Simulation summary

| Compound | Symmetry | System | Method | Theoretical minimum direct energy gap [eV] |
|---|---|---|---|---|
| Ca2GaO3Br | P4/nmm | P = 9 GPa | HSE06 | 5.452 |